Simulation summary

When gaseous AlH(NEtMe2) (name: (ethyldimethylamine)hydridoaluminium) is calculated with ωB97M-V//ωB97X-D3(BJ) (remark: not checked against measurements; more diffuse functions might bind the anion more; the ion is at best metastable), the anion vertical detachment energy (the anion is in loosely held pieces) is 0.16 eV. When gaseous ZrF4(NHMe2) (name: (dimethylamine)tetrafluorozirconium) is calculated with r2SCAN-D4//ωB97X-D3(BJ) (remark: not checked against measurements; the ion is at best metastable), the anion vertical detachment energy is 0.97 eV. We ran r2SCAN-D4//ωB97X-D3(BJ) on gaseous (CF3)2C=CH2 (name: hexafluoroisobutene) (remark: not checked against measurements) and found that its anion vertical detachment energy is 1.06 eV. We ran PBE0-D3(BJ)//ωB97X-D3(BJ) on gaseous Si(vinyl)F3 (name: trifluoro(vinyl)silane) (remark: not checked against measurements; the ion is at best metastable) and found that its anion vertical detachment energy is 0.46 eV. We ran PBE0-D3(BJ)//ωB97X-D3(BJ) on gaseous TaCl (name: tantalum monochloride) (remark: not checked against measurements; not a one-electron transition, so may not be a spectrum's first strong band) and found that its anion vertical detachment energy is 1.46 eV. We ran ωB97M-V//ωB97X-D3(BJ) on gaseous GeMe2I2 (name: diiododimethylgermane) (remark: not checked against measurements; probably a little low, as the bonds to iodine come out too short) and found that its anion vertical detachment energy is 2.58 eV. We ran B2GP-PLYP-D3(BJ)//ωB97X-D3(BJ) on gaseous Fe(CO)4(PH3) (name: tetracarbonyl(phosphine)iron) (remark: not checked against measurements; spin-contaminated) and found that its anion vertical detachment energy (the anion is in loosely held pieces) is 2.57 eV. We ran ωB97M-V//ωB97X-D3(BJ) on gaseous Ir(C5Me5)(CO) (name: carbonyl(pentamethylcyclopentadienyl)iridium) (remark: not checked against measurements) and found that its anion vertical detachment energy is 1.51 eV. When gaseous Ru(NH2)2 (name: diamidoruthenium) is calculated with PBE0-D3(BJ)//ωB97X-D3(BJ) (remark: not checked against measurements; a structure keeps a stray imaginary mode), the anion vertical detachment energy is 1.00 eV. We ran B2GP-PLYP-D3(BJ)//ωB97X-D3(BJ) on gaseous Fe(dmbd)(CO)2 (name: dicarbonyl(2,3-dimethylbutadiene)iron) (remark: not checked against measurements; spin-contaminated) and found that its anion vertical detachment energy is 2.15 eV. We ran r2SCAN-D4//ωB97X-D3(BJ) on gaseous Mo(SiMe3)F5 (name: pentafluoro(trimethylsilyl)molybdenum) (remark: not checked against measurements; lacks the spin-orbit correction) and found that its anion vertical detachment energy (the anion is in loosely held pieces) is 3.22 eV. We ran CCSD(T)//ωB97X-D3(BJ) on gaseous TaOBr (name: bromooxotantalum) (remark: not checked against measurements) and found that its anion vertical detachment energy is 2.07 eV. We ran r2SCAN-D4//ωB97X-D3(BJ) on gaseous OsF (name: osmium monofluoride) (remark: not checked against measurements) and found that its anion vertical detachment energy is 2.14 eV. When gaseous NiS (name: nickel monosulfide) is calculated with ωB97M-V//ωB97X-D3(BJ) (remark: not checked against measurements; the double hybrid and the other functionals disagree; a ground state's spin is unsure; not a one-electron transition, so may not be a spectrum's first strong band), the anion vertical detachment energy is 1.91 eV. When gaseous AlCl(NH3) (name: amminechloroaluminium) is calculated with r2SCAN-D4//ωB97X-D3(BJ) (remark: not checked against measurements; the ion is at best metastable), the anion vertical detachment energy (the anion is in loosely held pieces) is 0.59 eV. When gaseous CF3COMe (name: 1,1,1-trifluoroacetone) is calculated with PBE0-D3(BJ)//ωB97X-D3(BJ) (remark: not checked against measurements), the anion vertical detachment energy is 1.07 eV. We ran ωB97M-V//ωB97X-D3(BJ) on gaseous Mo(CO)(PF3) (name: carbonyl(trifluorophosphine)molybdenum) (remark: not checked against measurements; unsure, as CCSD(T) disagrees) and found that its anion vertical detachment energy is 1.57 eV. We ran B2GP-PLYP-D3(BJ)//ωB97X-D3(BJ) on gaseous BCl3(PMe3) (name: trichloro(trimethylphosphine)boron) (remark: not checked against measurements; the ion is at best metastable) and found that its anion vertical detachment energy (the anion is in loosely held pieces) is 1.91 eV. When gaseous Se(OH)(OMe) (name: hydroxo(methoxo)selenium) is calculated with ωB97M-V//ωB97X-D3(BJ) (remark: not checked against measurements; spin-contaminated), the anion vertical detachment energy is 2.74 eV. When gaseous IrMeF3 (name: trifluoro(methyl)iridium) is calculated with PBE0-D3(BJ)//ωB97X-D3(BJ) (remark: not checked against measurements), the anion vertical detachment energy is 3.99 eV. When gaseous RhCl3 (name: rhodium trichloride) is calculated with B2GP-PLYP-D3(BJ)//ωB97X-D3(BJ) (remark: not checked against measurements; a ground state's spin is unsure; not a one-electron transition, so may not be a spectrum's first strong band), the anion vertical detachment energy is 4.66 eV. When gaseous Ni(PMe3) (name: (trimethylphosphine)nickel) is calculated with PBE0-D3(BJ)//ωB97X-D3(BJ) (remark: not checked against measurements; an electronic state is unsure), the anion vertical detachment energy (the anion is in loosely held pieces) is 1.21 eV. When gaseous Ru(acac) (name: (acetylacetonato)ruthenium) is calculated with CCSD(T)//ωB97X-D3(BJ) (remark: not checked against measurements; not a one-electron transition, so may not be a spectrum's first strong band), the anion vertical detachment energy is 1.01 eV. When gaseous Rh(hfac) (name: (hexafluoroacetylacetonato)rhodium) is calculated with PBE0-D3(BJ)//ωB97X-D3(BJ) (remark: not checked against measurements), the anion vertical detachment energy is 1.95 eV.